First-principles data

r2SCAN meta-GGA gives triclinic MoTi₅Se₈ in P1 (distant dopant pair) an average DOS within approximately ±0.4 eV of the Fermi level of 0.564 states/eV per atom and an E(pair) − E(isolated defects) of -0.076 eV.
r2SCAN+SOC gives the point defect Si_Ga (14-fold site) in cubic Ga₃CoSc in Pm3̄m (1 out of 18) an average DOS within approximately ±0.4 eV of the Fermi level of 0.434 states/eV per atom.
HSE06 hybrid DFT gives cubic Ir₃V in Pm3̄m an average DOS within approximately ±0.4 eV of the Fermi level of 0.364 states/eV per atom.
SOGGA predicts that Li4MgCdCo2N4 in Pm (remark: not the ground state) has an average DOS within approximately ±0.4 eV of the Fermi level of 0.441 states/eV per atom, a spin polarization P close to the Fermi level of -25.04 % and a maximum site-projected spin moment of 1.860 μ_B.
r2SCAN+rVV10 gives the point defect Pb_Zr (site 1 of 2) in rhombohedral TaZr₄Hf₃N₈ in R3̄m (1 out of 8) an average DOS within approximately ±0.4 eV of the Fermi level of 0.330 states/eV per atom.
DFT (PBEsol) gives orthorhombic SnGa₂Sr₅ in Fmmm an average DOS within approximately ±0.4 eV of the Fermi level of 0.828 states/eV per atom.
WC gives hexagonal MoN in P6₃/mmc an average DOS within approximately ±0.4 eV of the Fermi level of 0.421 states/eV per atom.
r2SCAN meta-GGA gives the point defect Ag_Pt (next to 12 Pt) in cubic Pt₇Mg in Fm3̄m (1 out of 28) an average DOS within approximately ±0.4 eV of the Fermi level of 0.961 states/eV per atom.
DFT (PBEsol) gives the point defect Mn_Cr in A15 RhCr₃ (1 out of 24) (remark: doubtful) an average DOS within approximately ±0.4 eV of the Fermi level of 1.366 states/eV per atom, a spin polarization P close to the Fermi level of -1.69 %, a cell spin magnetic moment of 0.609 μ_B and a maximum site-projected spin moment of 1.787 μ_B.
DFT (PBEsol) gives Au3In in Fmmm an average DOS within approximately ±0.4 eV of the Fermi level of 0.306 states/eV per atom.
r2SCAN+SOC predicts that the neutral point defect Cuᵢ in hexagonal In₃Cu₂Au₃Pd in P6̄2m (periodic cell with 27 atoms) has an average DOS within approximately ±0.4 eV of the Fermi level of 0.308 states/eV per atom.
r2SCAN+D3(BJ)-ATM gives skutterudite Ru₄SrSb₁₂ an average DOS within approximately ±0.4 eV of the Fermi level of 0.637 states/eV per atom.
r2SCAN meta-GGA gives As substituting for Au in B11 TiAu in P4/nmm (1 in 16) an average DOS within approximately ±0.4 eV of the Fermi level of 0.544 states/eV per atom.
vdW-DF-cx predicts that MnFe8Pt3 in P2/m (remark: not the ground state) has an average DOS within approximately ±0.4 eV of the Fermi level of 1.277 states/eV per atom, a spin polarization P close to the Fermi level of -20.46 % and a maximum site-projected spin moment of 3.041 μ_B.
r2SCAN+rVV10 gives the neutral point defect v_Cu (site 1 of 5) in hexagonal Cu₁₅Ni in P6̄m2 (periodic cell with 48 atoms) an average DOS within approximately ±0.4 eV of the Fermi level of 0.354 states/eV per atom.
r2SCAN meta-GGA predicts that tetragonal Ag₂MgAsS₄ in I4̄ has an average DOS within approximately ±0.4 eV of the Fermi level of 0.308 states/eV per atom.